Crystal	Space group	observed	Functional	Remark	Result
CdFeC₂O₆	R3̄	-	PET-OMat-S (machine-learned potential)	-	C44 32.28 GPa; Poisson's ratio ν_H in the Hill approximation 0.324; polycrystalline longitudinal elastic wave velocity v_l 5.800 km/s; transverse sound velocity v_t of the polycrystalline aggregate 2.960 km/s; Debye temperature from elastic constants 442.7 K
Ce₂Co₂AlAs	P4mm	-	PET-OMat-S (machine-learned potential)	-	C44 4.86 GPa
Ge5Sn7	P3m1	-	MACE-MPA-0 (machine-learned potential)	-	C44 11.85 GPa; Poisson's ratio ν_H in the Hill approximation 0.348; Vickers hardness predicted by an empirical model 2.255 GPa; polycrystalline longitudinal elastic wave velocity v_l 3.424 km/s; transverse sound velocity v_t of the polycrystalline aggregate 1.651 km/s; Debye temperature from elastic constants 177.5 K
HfMoN	P3m1	-	PET-OMAD-S (machine-learned potential)	-	C44 67.90 GPa; Poisson's ratio ν_H in the Hill approximation 0.323; polycrystalline longitudinal elastic wave velocity v_l 5.427 km/s; transverse sound velocity v_t of the polycrystalline aggregate 2.775 km/s; Debye temperature from elastic constants 390.1 K
Li₂Ag₄PtNi	R3̄m	-	PET-OMat-S (machine-learned potential)	-	C44 20.14 GPa
face-centered cubic Au	-	C44 = 42.4 GPa (cubic, 298 K)	DFT-PBEsol	-	C44 37.19 GPa
SnSi₅Ge₆	P3m1	-	PET-OMat-S (machine-learned potential)	-	C44 34.53 GPa; Poisson's ratio ν_H in the Hill approximation 0.231; Vickers hardness predicted by an empirical model 6.462 GPa; polycrystalline longitudinal elastic wave velocity v_l 5.427 km/s; transverse sound velocity v_t of the polycrystalline aggregate 3.208 km/s; Debye temperature from elastic constants 371.4 K
B2NP	P-6m2	-	DFT (LDA)	doubtful	C44 10.04 GPa; Poisson's ratio ν_H in the Hill approximation 0.276
ordered Si₀.₅Ge₀.₂Sn₀.₃	R3m	-	PET-OMAD-S (machine-learned potential)	-	C44 14.51 GPa
Fe5CoPtNi	P4/mmm	-	MACE-MPA-0 (machine-learned potential)	-	C44 104.3 GPa; Poisson's ratio ν_H in the Hill approximation 0.344; polycrystalline longitudinal elastic wave velocity v_l 5.011 km/s; transverse sound velocity v_t of the polycrystalline aggregate 2.446 km/s; Debye temperature from elastic constants 353.6 K
LiO₄I	I4₁/a	-	SevenNet-0 (machine-learned potential)	-	C44 8.04 GPa; Poisson's ratio ν_H in the Hill approximation 0.273; polycrystalline longitudinal elastic wave velocity v_l 3.093 km/s; transverse sound velocity v_t of the polycrystalline aggregate 1.728 km/s; Debye temperature from elastic constants 229.3 K
Ga₄AlIn₃As₈	R3m	-	DFT (LDA)	-	C44 30.87 GPa
Ca₄ZnO₅	R3̄m	-	rigid-ion Morse (force field)	-	C44 83.44 GPa; Poisson's ratio ν_H in the Hill approximation 0.311; polycrystalline longitudinal elastic wave velocity v_l 7.040 km/s; transverse sound velocity v_t of the polycrystalline aggregate 3.687 km/s; Debye temperature from elastic constants 526.5 K
La₂AgZnSb₄	P4̄m2	-	PET-OMAD-S (machine-learned potential)	-	C44 26.44 GPa; Poisson's ratio ν_H in the Hill approximation 0.315; polycrystalline longitudinal elastic wave velocity v_l 3.571 km/s; transverse sound velocity v_t of the polycrystalline aggregate 1.858 km/s; Debye temperature from elastic constants 211.1 K
InAl₂	I4/mmm	-	PET-OMAD-S (machine-learned potential)	-	C44 6.84 GPa; Poisson's ratio ν_H in the Hill approximation 0.410; polycrystalline longitudinal elastic wave velocity v_l 3.846 km/s; transverse sound velocity v_t of the polycrystalline aggregate 1.501 km/s; Debye temperature from elastic constants 188.7 K
ScAlO₃	R3c	ScAlO3 (perovskite, Pnma): longitudinal speed of sound = 10.08 km/s (isotropic aggregate value), transverse speed of sound = 5.72 km/s (isotropic aggregate)	rigid-ion Morse (force field)	-	C44 95.62 GPa; Poisson's ratio ν_H in the Hill approximation 0.285; polycrystalline longitudinal elastic wave velocity v_l 9.433 km/s; transverse sound velocity v_t of the polycrystalline aggregate 5.173 km/s; Debye temperature from elastic constants 796.0 K